{"formula": "rhombohedral tantalum disulfide (TaS2)", "sg": "R3m, No. 160", "xc": "r²SCAN+rVV10", "energy cost of exfoliation per unit area (ΔE_exf) [meV/Å²]": 21.8, "E_exf [meV/atom]": 69, "monolayer E_vac − E_VBM [eV]": 6.13}
{"formula": "rhombohedral Na2HfI6", "sg": "R-3, No. 148", "xc": "r²SCAN+rVV10", "energy cost of exfoliation per unit area (ΔE_exf) [meV/Å²]": 11.2, "E_exf [meV/atom]": 62, "monolayer E_vac − E_VBM [eV]": 6.81}
{"formula": "orthorhombic neodymium tritelluride (NdTe3)", "sg": "Cmcm, No. 63", "xc": "r²SCAN+rVV10", "remark": "4f levels left out", "energy cost of exfoliation per unit area (ΔE_exf) [meV/Å²]": 22.8, "E_exf [meV/atom]": 54, "monolayer density of states at the Fermi level [per eV per atom]": 0.20, "Φ_monolayer [eV]": 5.07, "single-layer thickness (outermost atoms, center to center) [Å]": 9.39}
{"formula": "rhombohedral CaMgP2Se6", "sg": "R3, No. 146", "xc": "r²SCAN+rVV10", "energy cost of exfoliation per unit area (ΔE_exf) [meV/Å²]": 14.5, "E_exf [meV/atom]": 54, "monolayer E_vac − E_VBM [eV]": 6.51, "single-layer electron affinity [eV]": 4.01, "single-layer thickness (outermost atoms, center to center) [Å]": 3.52}
{"formula": "EuYbI4", "sg": "P2/m", "xc": "r²SCAN+rVV10", "energy cost of exfoliation per unit area (ΔE_exf) [meV/Å²]": 11.0, "E_exf [meV/atom]": 65, "monolayer E_vac − E_VBM [eV]": 3.74}
{"formula": "monoclinic HfSn2F8", "sg": "C2/m, No. 12", "xc": "r²SCAN+rVV10", "energy cost of exfoliation per unit area (ΔE_exf) [meV/Å²]": 12.5, "E_exf [meV/atom]": 40, "monolayer E_vac − E_VBM [eV]": 6.71}
{"formula": "triclinic CuTa2F12", "sg": "P-1, No. 2", "xc": "r²SCAN+rVV10", "energy cost of exfoliation per unit area (ΔE_exf) [meV/Å²]": 17.7, "E_exf [meV/atom]": 28, "monolayer E_vac − E_VBM [eV]": 8.37}
{"formula": "Mn(H2PO4)2·2H2O", "sg": "P21/c", "xc": "r²SCAN+U+rVV10", "energy cost of exfoliation per unit area (ΔE_exf) [meV/Å²]": 33.6, "E_exf [meV/atom]": 71, "exfoliation energy E_exf with the layer frozen at its bulk geometry [meV/Å²]": 62.9, "monolayer E_vac − E_VBM [eV]": 5.37}
{"formula": "tetragonal Ba2RuRhSi2", "sg": "P-4m2, No. 115", "xc": "r²SCAN+rVV10", "energy cost of exfoliation per unit area (ΔE_exf) [meV/Å²]": 35.2, "E_exf [meV/atom]": 103, "monolayer density of states at the Fermi level [per eV per atom]": 0.73, "Φ_monolayer [eV]": 2.45, "single-layer total magnetization [μB per formula unit]": 0.46}
{"formula": "rhombohedral MoTeS", "sg": "R3m, No. 160", "xc": "r²SCAN+rVV10", "energy cost of exfoliation per unit area (ΔE_exf) [meV/Å²]": 28.1, "E_exf [meV/atom]": 91, "interlayer binding energy for an energetically more favourable stacking [meV/Å²]": 29.0, "electrostatic potential step across the monolayer [eV]": 1.51}
{"formula": "monoclinic Sc2O2IBr", "sg": "C2/m, No. 12", "xc": "r²SCAN+rVV10", "energy cost of exfoliation per unit area (ΔE_exf) [meV/Å²]": 13.4, "E_exf [meV/atom]": 30, "monolayer E_vac − E_VBM [eV]": 6.71}
{"formula": "rhombohedral indium(III) bromide (InBr3)", "sg": "R-3, No. 148", "xc": "r²SCAN+rVV10", "energy cost of exfoliation per unit area (ΔE_exf) [meV/Å²]": 11.7, "E_exf [meV/atom]": 57, "monolayer E_vac − E_VBM [eV]": 7.63, "single-layer electron affinity [eV]": 4.04}